Simulation summary

Task: estimate the r2SCAN result for In₂Ni₆C in No. 225.
Answer: imaginary dielectric function ε_2 (interband only) at 0.5 eV 64, imaginary dielectric function ε_2 (interband only) at 0.75 eV 48, imaginary dielectric function ε_2 (interband only) at 1 eV 31, imaginary dielectric function ε_2 (interband only) at 1.25 eV 21, imaginary dielectric function ε_2 (interband only) at 1.5 eV 17 and imaginary dielectric function ε_2 (interband only) at 2 eV 13

Task: estimate the r2SCAN result for NbCuF₆ in No. 225.
Answer: Cu 3d PDOS per atom integrated over occupied states 9.8, barycentre of the filled part of the Cu 3d band referenced to the valence band edge E_v -0.45 eV, Nb 4d PDOS per atom integrated over occupied states 2.2, barycentre of the filled part of the Nb 4d band referenced to the valence band edge E_v -8.14 eV, F 2p PDOS per atom integrated over occupied states 5.5 and barycentre of the filled part of the F 2p band referenced to the valence band edge E_v -6.83 eV

Task: estimate the r2SCAN result for WErC₂ in No. 62.
Answer: Er 5d PDOS per atom integrated over occupied states 2.1, W 5d PDOS per atom integrated over occupied states 4.6, C 2p PDOS per atom integrated over occupied states 3.2 and C 2p-band center vs. E_F (occupied states) -3.71 eV

Task: estimate the r2SCAN+rVV10 shifted to the HSE06 gap result for HgPuBr6 in C2/m.
Answer: refractive index for 589 nm light polarised at an angle of 49° to the a-axis 2.36, RI at 589 nm (along b) 2.35 and RI at 589 nm (29° from the c axis) 2.60